Calculations on SrCr4Se8 (space group R-3m) with r²SCAN+rVV10 yield a net moment of 0.81 μB per atom.

With r2SCAN, we obtain for MnNiP (manganese nickel phosphide) (space group Pnma) a net moment of 0.00 μB per atom.

Calculations on MnNi5S (manganese nickel sulfide) (space group P4/mmm) with r2SCAN yield a net moment of 0.00 μB per atom.

With r2SCAN, we obtain for CaYSc (space group C2/m) a net moment of 0.00 μB per atom.

With r2SCAN, we obtain for the Co-Pt compound Co3Pt (space group Pmmn) a net moment of 1.51 μB per atom.

Calculations on K2GaPuBr6 (potassium gallium plutonium bromide) (space group P21/c) with r²SCAN+U yield a net moment of 0.50 μB per atom.

Calculations on La6Co2Sb (lanthanum cobalt antimonide) (space group Immm) with r2SCAN yield a net moment of 0.00 μB per atom.

With r2SCAN, we obtain for CeAs2P3 (space group P21/m) a net moment of 0.00 μB per atom.

With r2SCAN, we obtain for the V-Fe-Pt compound V3FePt6 (space group P21/m) a net moment of 0.03 μB per atom.

Calculations on KCuF5 (potassium copper fluoride) (space group Imma) with r2SCAN yield a net moment of 0.00 μB per atom.

Calculations on Sr2Cu2TeO6Br2 (space group P21/c) with r2SCAN yield a net moment of 0.00 μB per atom.

With r²SCAN+U, we obtain for Sr2MnTaO6 (space group C2/m) a net moment of 0.00 μB per atom.

Calculations on HgMnBr4 (mercury manganese bromide) (space group R-3m) with r²SCAN+U+rVV10 yield a net moment of 0.83 μB per atom.

With r2SCAN, we obtain for the V-Rh-Pd-Pt compound V2RhPd2Pt (space group Pmc21) a net moment of 0.00 μB per atom.

With r2SCAN, we obtain for the Fe-Ni-Cu compound FeNi3Cu (space group P21/m) a net moment of 0.97 μB per atom.

With r2SCAN, we obtain for Sc2Co12B7 (scandium cobalt boride) (space group P-6) a net moment of 0.00 μB per atom.

Calculations on the V-Rh-Pd compound VRhPd (space group Cmcm) with r2SCAN yield a net moment of 0.00 μB per atom.

Calculations on Rb4CeSc3Te8 (rubidium cerium scandium telluride) (space group R-3m) with r²SCAN+rVV10 yield a net moment of 0.06 μB per atom.

Calculations on the Hf-Mn-In compound Hf4Mn2In5 (space group P2/m) with r2SCAN yield a net moment of 0.41 μB per atom.

Calculations on Cs3MnF5 (cesium manganese fluoride) (space group I4/mcm) with r²SCAN+U yield a net moment of 0.00 μB per atom.

Calculations on the Co-Pd-Cu compound CoPd2Cu (space group P4/mmm) with r2SCAN yield a net moment of 0.64 μB per atom.

With r2SCAN, we obtain for TiV2PdN (titanium vanadium palladium nitride) (space group P4/mmm) a net moment of 0.00 μB per atom.

With r²SCAN+U, we obtain for Mg2FeRuO6 (magnesium iron ruthenium oxide) (space group R3) a net moment of 0.20 μB per atom.

With r²SCAN+rVV10, we obtain for Mn4CrTe8 (manganese chromium telluride) (space group C2/m) a net moment of 1.39 μB per atom.

With r2SCAN, we obtain for Hf6CrSi2 (hafnium chromium silicide) (space group P-62m) a net moment of 0.00 μB per atom.

With r2SCAN, we obtain for EuHfSi2O7 (space group C2) a net moment of 0.64 μB per atom.

Calculations on BaMoO3 (space group Cm) with r²SCAN+U yield a net moment of 0.00 μB per atom.

With r2SCAN, we obtain for the Ca-Sn compound Ca3Sn2 (space group P4/mbm) a net moment of 0.10 μB per atom.

With r2SCAN, we obtain for TlAgNpS3 (thallium silver neptunium sulfide) (space group Cmcm) a net moment of 0.00 μB per atom.

With r2SCAN, we obtain for MnN (manganese mononitride) (space group Pmmn) a net moment of 0.00 μB per atom.

With r²SCAN+U+rVV10, we obtain for cubic perovskite cesium manganese chloride a net moment of 0.00 μB per atom.

With r²SCAN+U, we obtain for Y5W2O12 (yttrium tungsten oxide) (space group C2/m) a net moment of 0.05 μB per atom.